Cu2MgSiTe3S (space group Cm, monoclinic), (11-1) surface, terminated by Cu over Te and, on the other side, terminated by Te over Si | r2SCAN+rVV10 | mean surface energy 0.60 J/m² | empty surface states below conduction bottom 0.29 eV | mean tensile surface stress averaged over directions 0.6 N/m